First-principles data

DFT (PBE) predicts that Sn4As3 (R-3m, no. 166) (remark: doubtful) has a density of states within about 0.2 eV of the Fermi level of 0.359 states/eV per atom. DFT (PBE) predicts that the ZnPd4Mn (010) surface (P21/m, no. 11) (8.3 Å thick film) (remark: not the ground state) has a density of states within about 0.2 eV of the Fermi level of 0.359 states/eV per atom and a largest spin moment on one atom of 4.080 μB. r2SCAN meta-GGA gives the omega-Zr (0001) surface (11.4 Å thick film) a density of states within about 0.2 eV of the Fermi level of 1.003 states/eV per atom. DFT (PBEsol) gives the (11-20) surface of Li2Pt (P6/mmm) (8.3 Å film) a density of states within about 0.2 eV of the Fermi level of 0.261 states/eV per atom. DFT (PBE) predicts that a (11-20) slab of Al4P2S3 (~8 Å thick, indexed on the ordered crystal's axes) (remark: doubtful) has a density of states within about 0.2 eV of the Fermi level of 0.497 states/eV per atom. DFT (PBEsol) predicts that the AlCo (11-20) surface (R-3m, no. 166) (5.4 Å thick film) has a density of states within about 0.2 eV of the Fermi level of 1.032 states/eV per atom, a spin polarisation near the Fermi level of -49.32 % and a largest spin moment on one atom of 1.088 μB. r2SCAN meta-GGA gives the SnCu3 (0001) surface (P63/mmc, no. 194) (4.3 Å thick film) a density of states within about 0.2 eV of the Fermi level of 0.507 states/eV per atom. DFT (PBE) gives the (110) surface of YCu (Pm-3m) (12.1 Å film) a density of states within about 0.2 eV of the Fermi level of 0.796 states/eV per atom. DFT-LDA gives the Si2CGe (11-20) surface (R3m, no. 160) (5.1 Å thick film) a density of states within about 0.2 eV of the Fermi level of 0.320 states/eV per atom. rev-vdW-DF2 gives a sheet of TiSnSe4 (C2/m) (1 layer) a density of states within about 0.2 eV of the Fermi level of 0.240 states/eV per atom. WC predicts that the TiSi (010) surface (Cmmm, no. 65) (4.2 Å thick film) has a density of states within about 0.2 eV of the Fermi level of 0.532 states/eV per atom. AM05 predicts that the PdPtSi2 (100) surface (Pmn21, no. 31) (5.3 Å thick film) has a density of states within about 0.2 eV of the Fermi level of 0.415 states/eV per atom.